Formula  Symmetry  Case  Theory  Largest spin moment on one atom [μB]
CrOCl  Pmmn  sheet, 2 layers  DFT-HSE06  2.909